First-principles data

compound & space group & system & functional & volume per atom [Å³ per atom] \\
\hline
TlGeI3 & R3m & +1.6% uniaxial strain along [0001] & GGA-PBEsol & 39.9 \\